DFT results

Compound, Case, Method, Total IAO charge on the outer water molecules [e]
[Ca(H2O)8]2+ in water, "dodecahedral geometry, singlet state", ωB97M-V/SMD//B3LYP-D4 with 12 explicit outer waters, 0.41
[ZnCl3(H2O)]⁻ anion in water, "T-4 geometry, singlet spin state", ωB97M-V/SMD//B3LYP-D4 with 12 explicit outer waters, -0.12